{"compound": "AlN", "system": "nitrogen–aluminum divacancy, total magnetic moment 0 μB for q = 0 and 1 μB for q = -1", "method": "HISS", "remark": "a lower electronic state was found; such values missed their lab check", "relaxation energy in charge state 0, from the equilibrium geometry of charge state -1 [eV]": 1.42, "S_HR in charge state 0, from the geometry of charge state -1": 39, "effective vibrational quantum ħΩ at charge 0 along the generalized coordinate Q between charge states 0 and -1 [meV]": 33, "relaxation energy in charge state -1, from the equilibrium geometry of charge state 0 [eV]": 1.50, "S_HR in charge state -1, from the geometry of charge state 0": 37, "effective vibrational quantum ħΩ at charge -1 along the generalized coordinate Q between charge states 0 and -1 [meV]": 37}
{"compound": "Si", "system": "complex of an interstitial Li atom and a substitutional Pt dopant, total magnetic moment 1 μB for q = 0 and 2 μB for q = -1", "method": "DD-r²SCAN", "remark": "the spin is unsure; such values missed their lab check", "relaxation energy in charge state 0, from the equilibrium geometry of charge state -1 [eV]": 0.09, "S_HR in charge state 0, from the geometry of charge state -1": 4.6, "effective vibrational quantum ħΩ at charge 0 along the generalized coordinate Q between charge states 0 and -1 [meV]": 21, "relaxation energy in charge state -1, from the equilibrium geometry of charge state 0 [eV]": 0.10, "S_HR in charge state -1, from the geometry of charge state 0": 5.3, "effective vibrational quantum ħΩ at charge -1 along the generalized coordinate Q between charge states 0 and -1 [meV]": 19}
{"compound": "m-HfO2", "system": "complex of W on the Hf site and Si on the Hf site, total magnetic moment 1 μB for q = +3 and 0 μB for q = +2", "method": "DD-r²SCAN", "remark": "the same atoms are lower as another defect; from an extrapolated curve; such values missed their lab check", "relaxation energy in charge state +3, from the equilibrium geometry of charge state +2 [eV]": 1.25, "S_HR in charge state +3, from the geometry of charge state +2": 39}
{"compound": "4H-SiC", "system": "complex of a C self-interstitial and P on the C site, hexagonal C site, spin moment 0 μB in charge state +1 and 1 μB in charge state 0", "method": "hybrid DFT (HSE06)", "remark": "may be a broken-symmetry spin state; it has rearranged away from the named sites; such values missed their lab check", "relaxation energy in charge state +1, from the equilibrium geometry of charge state 0 [eV]": 1.19, "S_HR in charge state +1, from the geometry of charge state 0": 28, "effective vibrational quantum ħΩ at charge +1 along the generalized coordinate Q between charge states +1 and 0 [meV]": 40, "relaxation energy in charge state 0, from the equilibrium geometry of charge state +1 [eV]": 0.60, "S_HR in charge state 0, from the geometry of charge state +1": 11, "effective vibrational quantum ħΩ at charge 0 along the generalized coordinate Q between charge states +1 and 0 [meV]": 52}